Compound & Symmetry & Case & Theory & Remark & ΔE$_{sub}$ [eV] \\
\hline
CsAlTe2 & C2 & As substituting for Te (4-fold site), 1 in 16 & DFT-r2SCAN & doubtful: it includes the strain energy of another functional's geometry & 1.5 \\